Simulation summary

Task: estimate the TASK result for a near-interface As_Si defect on a Si DB site (three N neighbors) in the SiO2/Si3N4 stack (6.8 Å into the amorphous Si3N4 from interface 1) (remark: one site in one model; the same calculation in HSE06 missed its lab check).
Answer: thermodynamic charge-state transition energy (0/-2) measured from the valence band top of amorphous Si3N4 2.62 eV

Q: What does HSE06 give for hydrogen interstitial near the heterointerface of an amorphous Al2O3 film on amorphous Si3N4 (1.1 Å into the amorphous Si3N4 from interface 2, bonded to 1 O at charge +1, bonded to 1 Al + 1 Si at charge -1) (remark: one site in one model; its depth differs with its charge; this method missed its lab check)?
A: The thermodynamic charge-state transition energy (+1/-1) measured from the valence band top of amorphous Si3N4 is 1.75 eV, the thermodynamic transition level (+1/-1), energy below the conduction band minimum of amorphous Si3N4 is 2.70 eV, the thermodynamic charge-state transition energy (+1/-1) measured from the valence band top of amorphous Al2O3 is 3.89 eV and the thermodynamic transition level (+1/-1), energy below the conduction band minimum of amorphous Al2O3 is 1.55 eV.